According to optB88-vdW//rev-vdW-DF2, HCHO* → HCO* + H* on Ru(0001) precovered with 1.3 dmpd nm⁻² (1.59 nm² cell, dmpd: 2,4-dimethylpentadienyl) (remark: the same calculation in rev-vdW-DF2 missed its lab check on clean surfaces' barriers; any barrier to entering the layer is left out) has a TS energy vs. gas-phase reactant of -1.07 eV.